Computed values

HSE06 gives C₁₂H₈FeN₁₀(001) surface (C2/m) (H-terminated, with N beneath, from the bulk band edges) an electron affinity of 2.69 eV.

r2SCAN predicts that BaRh₂Ge₄S₆(100) surface (Pbca) (S-terminated, with Ge beneath, from the bulk band edges) has an electron affinity of 3.77 eV.

r2SCAN gives CaY₂S₄(001) surface (Pnma) (S-terminated, with Y beneath, from the bulk band edges) an electron affinity of 4.03 eV.

r2SCAN+U gives Y₂CoF₈(001) surface (C2/m) (F-terminated, with 2 F beneath, from the bulk band edges) an electron affinity of 3.19 eV.

HSE06 predicts that the (001) surface of LiZn(SO4)F (Pnma) (ending in 2 O over Zn, from the bulk band edges) has an electron affinity of 1.89 eV.

HSE06 predicts that La₂CuScTe₅(010) surface (Cmc2₁) (Te-terminated, with ScTe beneath, from the bulk band edges) has an electron affinity of 4.31 eV.

HSE06 gives the (011) surface of Zn2SiO4 (Pbca) (ending in SiO over O, from the bulk band edges) an electron affinity of 3.69 eV.

r2SCAN gives the (210) surface of MgCd4O5 (I-4) (ending in O over MgCd4O3, from the bulk band edges) an electron affinity of 5.28 eV.

r2SCAN predicts that Mg₂GaPN₄(010) surface (Pmn2₁) (terminated by 2 Mg, with 2 N beneath, from the bulk band edges) has an electron affinity of 1.37 eV.

HSE06 predicts that AgInGa₄Te₈(100) surface (C2) (terminated by Te (out of GaTe₂), with GaTe (out of GaTe₂) and Te beneath, from the bulk band edges) has an electron affinity of 4.59 eV.

r2SCAN+rVV10 gives the (101) surface of NH4NaSO4·2H2O (P212121) (ending in H (out of H5NaO2) over H (out of HO), N, H, H2O, O (out of HO), H4NaO2 (out of H5NaO2) and O, from the bulk band edges) an electron affinity of 0.62 eV.

HSE06 predicts that ordered Ba₀.₈Sr₀.₂SnO₃(100) surface (P4/mmm) (Ba₄SrO₅-terminated, with Sn₅O₁₀ beneath, from the bulk band edges) has an electron affinity of 2.29 eV.